We ran r2SCAN+U on Ba2CuMgNi2F14 (P-1, No. 2) and found that its formation enthalpy is -2.92 eV/atom.